With r2SCAN+rVV10, we obtain for tetragonal ScTi$_2$AlC (P4/mbm, no. 127) a total magnetic moment per atom of 0.00 μ_B/atom.

Calculations on alpha-Pb$_3$V$_2$O$_8$ with DFT (r2SCAN) yield a ρ of 7.11 g cm⁻³ and a cohesive energy E$_c$ of 5.19 eV per atom.